DFT results

decomposition of surface-bound CCHC(C)O to surface-bound CCHCC and oxygen adatom on Ru(10-11) by harmonic transition-state theory on RPBE//rev-vdW-DF2 → log10 of the forward rate constant in s⁻¹ at 200 °C -2.8, log10 of the forward rate constant in s⁻¹ at 300 °C -0.1, log10 of the forward rate constant in s⁻¹ at 400 °C 1.8, log10(k_rev/s⁻¹) at 300 °C, per site at unit coverages -1.9